Simulation summary

With SevenNet-0 (machine-learned potential), we obtain for orthorhombic PZT 50/50 (Pb2ZrTiO6) (Pmm2) (relaxed from Pm) a relative energy vs. the Pmm2 polymorph of 0.00 meV/atom.

With AM05, we obtain for Sr2ZrTiO6 (I4/m) a relative energy vs. the Pmm2 polymorph of -26.01 meV/atom.

Calculations on orthorhombic tantalum pentoxide (Ta2O5) (Pbam) with r²SCAN yield a relative energy vs. the Pmm2 polymorph of 74.61 meV/atom.

With revPBE, we obtain for cubic TiMo (Pm-3m) (remark: doubtful: it includes the strain energy of another functional's geometry) a relative energy vs. the Pmm2 polymorph of 48.46 meV/atom.

With WC, we obtain for rhombohedral TiNbN2 (R-3m) (remark: doubtful: it includes the strain energy of another functional's geometry) a relative energy vs. the Pmm2 polymorph of -124.2 meV/atom.

Calculations on Pb2HfTiO6 (R3m) with GGA-PBEsol (remark: doubtful: it includes the strain energy of another functional's geometry) yield a relative energy vs. the Pmm2 polymorph of 1.21 meV/atom.